DFT results

tetragonal YNiP2 (I-4m2)
functional: SevenNet-0 (machine-learned potential)
bulk modulus B: 112 GPa